DFT results

Formula & System & Method & Remark & +1/0 trap level above the In0.5Ga0.5As valence band edge [eV] \\
\hline
O vacancy with extra F near the As-terminated In0.5Ga0.5As(001)/Al2O3 interface & depth 1.8 Å into a-Al2O3 above interface 1, the upper In0.5Ga0.5As(001) face with As termination & HSE06 hybrid DFT & one site in one model; one charge is only metastable; the glass itself may hold the carrier; this method missed its lab check & 0.55 \\